Calculated properties

Calculations on the reaction cyclo[CH2CH2CH2CH2CHCH]* → cyclo[CH2CH2CH2CHCHCH]* + H* on Ru(0001) with rev-vdW-DF2 yield a C-H distance in the transition state (breaking bond) of 1.45 Å, a magnitude of the transition state's imaginary frequency (rigid slab) of 762 cm-1, a net Bader charge on the adsorbate in the transition state of -0.23 e and a zero-point correction to the forward barrier of -0.13 eV.